DFT results

- FeB-type TiSi(001) surface, 12.4 Å film: optB88-vdW work function 4.29 eV
- orthorhombic PbSbO<sub>2</sub>Cl in Cmcm, In-for-Pb substitution, 1 in 6: HSE06 hybrid DFT computed gap between filled and empty levels 1.424 eV, net spin moment of the cell 1 μB, largest spin moment on one atom 0.202 μB
- orthorhombic CuMgP in Pnma, Cd-for-Cu substitution, 1 in 8: r2SCAN meta-GGA lattice constant a 6.532 Å, lattice constant b 3.843 Å, lattice constant c 7.300 Å, mean distance from the doped site to its 4 nearest neighbours 2.596 Å, change in volume per atom 4.360 %
- trigonal AlAg in P3m1: DFT (PBEsol) lattice constant a 2.894 Å, lattice constant c 18.01 Å